Calculated properties

crystal & space group & case & method & result \\
\hline
monoclinic GeSi$_{2}$N$_{4}$ & No. 11 & under biaxial strain of -1% in the (001) plane & LDA & volume per atom 11 Å³/atom \\
tetragonal Cs$_{2}$HgF$_{4}$ & No. 139 & under biaxial strain of -1.5% in the (001) plane & B3LYP & calculated energy gap 3.8 eV \\
monoclinic Ag$_{3}$Cu$_{3}$Sn$_{2}$ & No. 6 & - & vdW-DF-C09 & electronic DOS in a window of about ±0.2 eV centered on the Fermi energy 0.232 states/eV per atom \\
tetragonal LaIrGe$_{3}$ & No. 107 & under 4 GPa & r2SCAN & lowest zone-centre optic mode frequency (negative when imaginary) 98.41 1/cm \\